First-principles data

compound  space group  case  theory  enthalpy of formation [eV atom⁻¹]
TeO  P4_2/mmc  -  HSE06  -0.02
BiSr4O3  R-3m  -  r2SCAN+rVV10  -2.40
NiMgTe  F-43m  -  r2SCAN  -0.49
Pb4BaO5  P4/n  -  HSE06  -1.34
Cu4LiB10C10N10I5  P1  -  r2SCAN+rVV10  -0.77
G-type Nd2Si2O7  P21/c  -  r2SCAN  -3.44
BF13SeOC2  P1  -  r2SCAN+D4  -2.09
Mn7Ba9O20  C2/c  -  r2SCAN  -2.61
1T-TaSe2  P-3m1  -  rev-vdW-DF2  -0.80
V6TiO8F6  C2/m  -  r2SCAN  -2.97
VMnCo4GaSi  I41md  -  r2SCAN  -0.41
Tl2NiAs4Se8  P-1  -  r2SCAN+rVV10  -0.21
SiAs  C2/m  no spin  r2SCAN+rVV10  -0.09
Tc6MoGe  P4/mmm  -  r2SCAN  0.04
TaAsO6Te  P2_1  -  r2SCAN+rVV10  -1.94
t-VLaO4  -  -  r2SCAN  -3.29